DFT results

Within LAK on r²SCAN geometries, a Ga atom (bonded to 4 O; 3.17 Å from the defect) at interstitial H (charge -1; as H on metal; nearest metals In at 1.8 Å, Zn at 2.0 Å, Zn at 2.5 Å, Ga at 3.2 Å and Zn at 3.2 Å) in InGaZnO₄ (amorphous, quench rate = 270 K/ps) (remark: such values missed their lab check; a learned potential made the glass; usually not the lowest form at this charge; includes a lasting rearrangement of the glass) is found to have a quadrupole coupling C_Q of ⁷¹Ga of 15.8 MHz.